First-principles data

transition-state theory on rev-vdW-DF2//r²SCAN+rVV10 predicts that the reaction [C11H19O2]* + RuO4 → [C11H19O2]O2RuO2* at a full inhibitor layer of 2,2,6,6-tetramethyl-3,5-heptanedione (enol) (bound by Hthd + OH* → C11H19O2* + H2O; 1.4 per nm²), less one molecule per cell, on amorphous SiO2 surface with an OH density of 4.1 nm⁻² (1.45 nm² supercell, gas pressure 10 Pa) (remark: not checked against measurements; an unconfirmed saddle; one patch of a glass that a learned potential made; other bonds change too; the slab has a lower form; with estimated vibrations) has a log10 of the rate constant of the reverse reaction in s⁻¹ at 250 °C of 2.4.
rev-vdW-DF2//r²SCAN+rVV10 predicts that the etch step *Hf + *OH + HF(g) + H2O(g) → *Hf-F + H2O(g) + H2O(g) (HF turning OH into H2O, with H2O as the proton's relay) on hydroxylated monoclinic HfO2 (-111) surface with 2.3 terminal OH/nm² and 2.3 bridging OH/nm² (1.31 nm² supercell) (remark: not checked against measurements; a better way to the gas may need less; no saddle was found; the barrier from the intact adsorbed state is unknown) has an overall energy barrier, desorption included (largest energy rise from any state to any later state) of 2.21 eV.
a collision-limit estimate on ωB97M-V//PBE0-D3(BJ) predicts that the gas-phase reaction SiCl3(NEtMe) → SiCl2(NEtMe) + Cl (remark: not checked against measurements) has an upper limit of log10 k∞ (k∞ in s⁻¹) at 200 °C of -34.4, an upper limit of log10 k∞ (k∞ in s⁻¹) at 300 °C of -25.4 and an upper limit of log10 k∞ (k∞ in s⁻¹) at 400 °C of -19.1.
DFT (LDA) predicts that layered hexagonal phase of Al0.75Sc0.25N with an yttrium cation fraction of 16.7%, constrained to stay flat (epitaxially strained to the (0001) plane of the wurtzite phase at +2% biaxial strain, single Al28Sc12Y8N48 SQS) (remark: not checked against measurements) has an a of 3.401 angstrom and a unit-cell edge c of 4.471 angstrom.